Calculated properties

Q: What does PET-OMat-S (machine-learned potential) give for Zr substituting for W in TiTa6W (Pm-3) (1 in 4)?
A: The energy of substitution is 0.78 eV.

Q: What does PBEsol+DMFT give for a neutral nickel-site vacancy (V_Ni) in Pt-Ni-Au compound Pt4NiAu (P4/mmm, no. 123) (24 atoms per supercell)?
A: The largest local d moment surviving at long times in the paramagnet is 0.316 Bohr magnetons and the largest instantaneous d-shell magnetic moment is 1.049 Bohr magnetons.

Q: What does MACE-MPA-0 (machine-learned potential) give for a nickel-for-cobalt substitution (Ni_Co) in L21 HfCo2Sn (1 of 16 replaced)?
A: The energy of substitution is -0.16 eV.

Q: What does PBEsol give for the Ta-Fe-Rh compound TaFe4Rh (F-43m, no. 216)?
A: The total spin moment per cell is 26.65 Bohr magnetons and the maximum site-projected spin moment is 1.693 Bohr magnetons.

Q: What does PBEsol give for Y4Sb3S (Cmmm, no. 65)?
A: The electronic DOS in a window of about ±0.4 eV centered on the Fermi energy is 0.280 states/eV per atom.

Task: estimate the HISS+SOC result for a (101) surface slab of Hf-Pt compound HfPt2 (thickness ≈ 13 Å, indexed as {301} in the underlying tetragonal cell, Ni substituted for the outermost Pt).
Answer: WF 4.24 eV

Q: What does PBEsol give for the (110) face of titanium tin sulfide (TiSnS4) (Imma, no. 74) (7.5 Å thick)?
A: The calculated lowest direct band-gap energy E_dir is 0.593 eV.

Task: estimate the HSE06 result for barium bismuth arsenide (Ba2BiAs5) (Cm, no. 8) (remark: doubtful: it includes the strain energy of another functional's geometry).
Answer: heat of formation -0.71 eV/atom

Q: What does RS-DDH give for a tellurium-for-chlorine substitution (Te_Cl) (site 2 of 3) in thallium zinc chloride (TlZnCl3) (Cc, no. 9) (1 of 18 replaced) (remark: doubtful)?
A: The calculated max. energy gap near E_F is 2.973 eV.

Task: estimate the HSE03 result for the (0001) face of Mg-Zr compound Mg3Zr4 (P63/m, no. 176) (7.5 Å thick) (remark: doubtful: it includes the strain energy of another functional's geometry).
Answer: surface energy γ 1.33 J m-2

Task: estimate the HSE12s result for the (110) face of Rh-Pd compound Rh5Pd (P4/mmm, no. 123) (7.6 Å thick).
Answer: electronic DOS in a window of about ±0.2 eV centered on the Fermi energy 1.280 states/eV per atom

Q: What does r²SCAN give for the (11-20) face of Ba2Pt6GeAs (R-3m, no. 166) (10.0 Å thick)?
A: The calculated energy gap is 0.00 eV.

Task: estimate the v2-sregTM result for the Fe-Co-Ni-Cu compound FeCo23Ni6Cu6 (P31m, no. 157).
Answer: electronic DOS in a window of about ±0.4 eV centered on the Fermi energy 0.824 states/eV per atom, spin polarization around the Fermi energy -62.35 % and maximum site-projected spin moment 2.575 Bohr magnetons

Q: What does BEEF-vdW give for the (100) surface of Cu2GaAsSe4 (I-42m) (8.5 Å film) (remark: doubtful: it includes the strain energy of another functional's geometry)?
A: The surface energy γ is 0.48 J m-2.

Q: What does r2SCAN-L give for tantalum chromium aluminum carbide (TaCrAlC) (P63mc, no. 186)?
A: The electronic DOS in a window of about ±0.2 eV centered on the Fermi energy is 0.550 states/eV per atom.

Task: estimate the HSE06 result for the (100) surface of CuTa2O6 (Imm2) (5.7 Å film).
Answer: maximum site-projected spin moment 0.734 Bohr magnetons

Q: What does r²SCAN give for the (100) surface of TaMoSi (Pnma) (10.2 Å film)?
A: The surface energy γ is 3.15 J m-2.

Task: estimate the PBEsol+D3 result for a 2D sheet of SiSbSe3 (R-3, no. 148) (2-layer slab).
Answer: ionization potential (IP) 5.23 eV

Task: estimate the HSE06 result for a (010) film of Rb2AgNbS4 (about 14 Å thick, with Te for the outermost S).
Answer: calculated lowest direct band-gap energy E_dir 2.004 eV

Task: estimate the PBEsol result for calcium zinc silicide (CaZnSi) (P63/mmc, no. 194).
Answer: average volume per atom 20.4 Å³ per atom

Task: estimate the r²SCAN result for a neutral platinum-site vacancy (V_Pt) in Nb-Pt compound NbPt (P4/mmm, no. 123) (32-atom simulation cell, Nb-rich chemical potentials).
Answer: formation energy 2.16 eV

Task: estimate the r2SCAN+rVV10 result for an iron-for-nickel substitution (Fe_Ni) (site 3 of 3) in Mo-Ni compound MoNi5 (Cmmm, no. 65) (1 of 30 replaced) (remark: doubtful: it includes the strain energy of another functional's geometry).
Answer: energy of substitution 0.19 eV

Q: What does HISS give for the (11-20) face of potassium indium oxide (KInO2) (P63/mmc, no. 194) (8.3 Å thick)?
A: The calculated energy gap is 3.83 eV.

Q: What does r²SCAN give for a silicon-for-boron substitution (Si_B) (site 1 of 2) in GaB4P5 (Imm2, no. 44) (1 of 12 replaced)?
A: The energy of substitution is 1.62 eV.